Simulation summary

r2SCAN with half a core hole run on amorphous InGaZnO4 of low density (5.24 g/cm³), O atom (of a hydroxyl; neighbours Zn at 2.03 Å (which has 4 O), Zn at 2.11 Å (4 O), Zn at 2.12 Å (4 O); H at 0.971 Å; 0.97 Å from the defect) at interstitial H (charge +1; as a hydroxyl; nearest metals Zn at 2.5 Å, Zn at 2.6 Å, Zn at 2.6 Å, In at 2.7 Å and In at 3.2 Å), 1 eV broadening, energy scale calibrated to ZnO's measured peak (remark: not checked against measurements; a learned potential made the glass; includes a lasting rearrangement of the glass) finished: maximum cross-section σ_max of the 1st of 2 O K-edge absorption peaks = 1.30 Mb, O K-edge absorption cross section at the 2nd of 2 peaks = 1.06 Mb
r2SCAN+rVV10 on rev-vdW-DF2 geometries run on bare Ru(0001), ordered monolayer of the alkyne C20H38 (R-C≡CH → RCC* + ½ H2, R = octadecyl), 4.54 molecules per nm², 2 per cell (remark: this kind of calculation missed its lab check; such changes were mostly too negative) finished: WF shift vs. uncoated substrate = -1.37 eV
r2SCAN on HSE06 geometries run on alpha-quartz SiO2 (space group P3221), Ge on Si's site next to a vacancy of O, charge -1, spin 1/2, about C1 symmetry, nucleus: Ge with 3 O at 1.84 to 1.87 Å and 1 Si at 2.62 Å, part of the defect and with the most spin (remark: a lower, rearranged state exists) finished: ⁷³Ge quadrupolar coupling constant = 53.3 MHz, spin density integrated over the atom's Voronoi cell = 0.331 electrons
r2SCAN ΔSCF on r2SCAN+rVV10 geometries run on OH-terminated m-HfO2(-111) (terminal OH: 2.3 nm⁻², bridging OH: 2.3 nm⁻²), C atom (in C9H21HfO3; bonded to H, O and 2 C; one of 3 alike) of the adsorbed product of the step O-H* + Hf(OiPr)4 → O-Hf(OiPr)3* + iPrOH, coverage = 0.76/nm2 (remark: its lab check passed, but had no case like this; the product may have lower forms) finished: BE(C 1s) relative to E_vac of the surface prior to adsorption (single-line experimental calibration) = 291.83 eV
scalar-relativistic r2SCAN run on isolated neutral Cu–Y atom pair, sign convention: + for a positive Y end, state: lowest found finished: dipole moment at a separation of 0.6 Å = 3.07 D, dipole moment at a separation of 0.7 Å = 4.22 D, dipole moment at a separation of 0.8 Å = 4.92 D, dipole moment at a separation of 0.9 Å = 5.38 D, dipole moment at a separation of 1 Å = 5.54 D, dipole moment at a separation of 1.1 Å = 5.42 D
r2SCAN on HSE06 geometries run on β-silicon nitride, Ge substitutional on N (GeN), S = 1/2 center of charge +2 and roughly C1 symmetry, on the N site coordinated by 3 Si at 1.73 Å on average (remark: this charge is never the stable one) finished: spin population summed over all Ge atoms = 0.32 electrons, spin population summed over all N atoms = 0.46 electrons, spin population summed over all Si atoms = 0.23 electrons
HSE06-D3//r2SCAN+rVV10 run on PCl3 adsorbed on clean Si(100)-(2×2), primitive cell, buckled dimers, coverage 0.85 per nm², reacted: split into P (on Si) and 3 × Cl (on Si), 3 P-Cl bonds opened (remark: the same calculation in r2SCAN+rVV10 missed its lab check; other products may be lower) finished: reactive adsorption energy from the gas (negative if exothermic) = -5.49 eV
r2SCAN+rVV10 run on 4-atom Cu cluster on TiN(111), with a full layer of O in the places of the next N, and H on one O in three, most stable cluster geometry obtained, surface reaction not included (remark: this method missed its lab check; the intact adatom is only metastable; an idealized termination) finished: binding energy per atom relative to isolated adatoms (positive = bound) = 1.15 eV, adatom detachment energy (one atom, final state an isolated adatom) = 1.34 eV
PBEsol on rescaled r2SCAN geometries run on hexagonal Pd2Si (palladium silicide) (space group P-62m, No. 189), F interstitial (F_i), F2 partial pressure of 1 bar, provided no compound precipitates (remark: not checked against measurements; beyond the dilute limit, so only a formal value) finished: log10 of the fluorine solubility (atoms per host atom) at 100 °C = 4.5, log10 of the fluorine solubility (atoms per host atom) at 400 °C = 0.6, log10 of the fluorine solubility (atoms per host atom) at 800 °C = -1.2
LAK ΔSCF on r2SCAN geometries run on amorphous oxide with a metal composition of In:Ga:Zn = 5:1:6, O atom (neighbours Zn at 1.93 Å (which has 4 O), Zn at 2.10 Å (4 O), In at 2.13 Å (5 O), In at 2.42 Å (4 O); 3.05 Å from the defect) at an O vacancy holding one H (charge -1; as H on metal; the missing O was bonded to 2 In and 2 Zn; nearest metals In at 1.6 Å, In at 1.9 Å, In at 2.5 Å, Zn at 2.5 Å and Zn at 2.8 Å) (remark: not checked against measurements; a learned potential made the glass; it may ionize in a larger cell; metals trap two of the electrons, and in HSE06 such forms are almost never as stable as charge +1; includes a lasting rearrangement of the glass; without the cell's charged background, about 0.2 eV higher per unit of positive charge) finished: O 1s core-level binding energy shift relative to the O average in the defect-free film = -0.52 eV
r2SCAN+rVV10 run on a 3-layer stack of α-In2Se3 (fourfold side down) in AbBcA BcCaB CaAbC stacking, sites lettered from the bottom, anions in capitals (remark: not checked against measurements; rough, as the gap is nearly or fully closed) finished: interlayer binding energy per interface = 16.69 meV Å⁻², electrostatic potential jump from the vacuum below to the vacuum above = -2975.7 mV, OOP 2D polarization (positive when pointing up) = -26.347 pC/m
rev-vdW-DF2 run on SiHCl(ads) → SiH(ads) + Cl(ads) on the Mo(110) surface (remark: the barrier may be far too high, as the path may not begin at the reactant's lowest pose) finished: dTS(Si-Cl), breaking bond = 2.41 Å, ν‡ (magnitude of the imaginary frequency, fixed slab) = 78 1/cm, net charge on the adsorbate at the saddle point (Bader partitioning) = -0.67 e, zero-point energy correction to the forward activation energy = -0.01 eV
GGA-PBEsol run on monoclinic HfO2, space group P21/c, with La on 12.5% and Nb on 12.5% of cation sites, σ = 0, single SQS configuration, Hf24La4Nb4O64 (remark: not checked against measurements) finished: average high-frequency dielectric constant ε∞ = 5.22
rev-vdW-DF2 run on clean Si0.75Ge0.25(001)-2×1, band of the wag of SiH2 bonded to Si (mixed with the wag of H bonded to two Si; one mode per cell) at the reacting site after the step Si2H6(g) → Si2H5* + H* (at the two atoms of one dimer (bare Si and bare Si)), 2.4 nm² cell (remark: the product may have lower forms) finished: harmonic normal-mode frequency = 787 1/cm
ωB97M-V/C-PCM//B3LYP-D4 run on HCl-induced aluminum–oxygen bond cleavage in [Al(OH)3–OSi(OH)3]⁻ (a molecular model of aluminum silicate) in aqueous medium, via initial addition of the incoming ligand to the metal, 1 M etchant as a preformed complex, 3 added explicit waters (remark: this method missed its lab check; the change with temperature is unreliable; the metal has fewer neighbors than in many solids, so may react far more easily than its film; the metal may hold too few waters; ωB97M-V's barriers on metals are below measured ones; forms with a further bridge, which can be much lower, were left out) finished: common logarithm of the transition-state theory (TST) rate per bond per second with 1 molar pre-associated etchant at 80 °C = 6.0
transition-state theory on r2SCAN+rVV10 run on otherwise clean Si(001)-2×1, with its top two layers of Ge, reaction H* + H* → H2(g) (recombinative desorption) at neighbouring atoms of two dimers in one row (Ge-H and Ge-H), 2.36 nm² slab cell (remark: this method missed its lab check on barriers; the reference surface relaxed to a lower form) finished: log₁₀ of the first-order rate constant for barrier crossing at 400 °C, in s⁻¹ = 3.3, log₁₀ of the first-order rate constant for barrier crossing at 600 °C, in s⁻¹ = 5.6, log₁₀ of the first-order rate constant for barrier crossing at 800 °C, in s⁻¹ = 7.0, log₁₀ of the first-order rate constant for barrier crossing at 1000 °C, in s⁻¹ = 8.0
r2SCAN+rVV10 run on wurtzite GaN with Zn on 12.5% of the cation sites and compensating vacancies on 4.17% of the N sites, stress-free, one quasi-random Ga42Zn6N46 cell, uniform polarization reversal through the layered hexagonal structure finished: spontaneous polarization Ps (half the switched charge along c) = 125.2 μC/cm², anion switching displacement relative to the cations (mean) = 1.270 Å, path-averaged dynamical charge of the anion = -2.95 e
rev-vdW-DF2 run on Ir(EtCp)(cod) adsorbed on Ir(111) precovered with 1.2 (EtCp) per nm², 1.61 nm² cell, cod: 1,5-cyclooctadiene finished: d_max(C-C) within the adsorbate = 1.54 Å, maximum Ir–C bond distance in the adsorbate = 2.30 Å